r²SCAN+U predicts that Cu3GeTa2NbO11 (C2/c) has a shear modulus of 58 GPa and a modulus of elasticity in tension of 160 GPa. DFT-r2SCAN predicts that the (01-12) surface of CuNbN2 (R-3m) has a specific surface energy of 0.7 J/m². DFT-r2SCAN gives MgNaBr3 (Pnma, no. 62) a shear modulus of 15 GPa and a modulus of elasticity in tension of 39 GPa. DFT-r2SCAN predicts that MgSc4B4ON2 (R3m, no. 160) has a net magnetization of 0.0 μB per atom. rev-vdW-DF2 gives Y3C12Se2 (P-3m1) a net magnetization of 0.0 μB per atom. DFT-r2SCAN gives CuNi6Co (Fm-3m, no. 225) an atomic volume of 11 Å³/atom. DFT-r2SCAN predicts that AgTcSc2 (Fm-3m, no. 225) has an atomic volume of 18 Å³/atom. r²SCAN+rVV10 gives In3GaS4 (R3m) a shear modulus of 18 GPa and a modulus of elasticity in tension of 46 GPa.